First-principles data

1. net reaction Mo(PF3)6(gas) + 18 CH3CH(CH3)OH(gas) → Mo(solid) + 18 CH3C(CH3)O(gas) + 6 PH3(gas) + 18 HF(gas): r²SCAN+rVV10//rev-vdW-DF2 (remark: this method missed its lab check, putting depositions too far uphill) ZPE-uncorrected reaction energy (electronic energies only) 28.17 eV, Gibbs free energy change at 200 °C for gaseous reactants and products each at 1 bar 6.83 eV, Gibbs free energy change at 300 °C for gaseous reactants and products each at 1 bar 3.07 eV, Gibbs free energy change at 400 °C for gaseous reactants and products each at 1 bar -0.69 eV